* RhAsS (Pmn2₁): DFT (r2SCAN) density 6.90 g/cm³, energy above competing phases 33 meV/atom, cohesive energy 4.47 eV/atom [observed: RhAsS (pyrite-type derivative): density 7.22 g/cm³ (298 K, X-ray density)]
* Au₂SrKSb₂ (P6̄m2): r²SCAN+rVV10 energy of formation -0.7 eV per atom
* CuMgLa (P6̄2m): linear response in PBEsol electron-phonon coupling λ 0.74
* rubidium hexatitanate (C2/m): DFT (r2SCAN) energy of formation -3.2 eV per atom